{"compound": "NbZrN", "space_group": "P4/mmm", "method": "r²SCAN", "shear modulus G [GPa]": 83, "Young's modulus [GPa]": 221}
{"compound": "CdZr3O", "space_group": "Cmcm", "system": "(021) slab", "method": "r²SCAN", "surface energy σ [J/m²]": 1.58}
{"compound": "CrVO4-type VPO4", "space_group": "Cmcm", "method": "r²SCAN", "compression modulus [GPa]": 119}
{"compound": "ordered Ge0.125Si0.875C", "space_group": "Pmm2", "method": "r²SCAN", "compression modulus [GPa]": 223}